Simulation summary

Zr4CN [I41md], (110) surface, 10.8 Å film
functional: v2-sregTM
WF: 3.2 eV

IrSbAs, (001)-cut slab, around 9 Å in thickness, indices relative to the ordered structure's axes
functional: PBEsol
WF: 4.7 eV